Simulation summary

Calculations on Tl2TiO3 (P-1) with r²SCAN+rVV10 yield a calculated band-gap energy of 1.9 eV.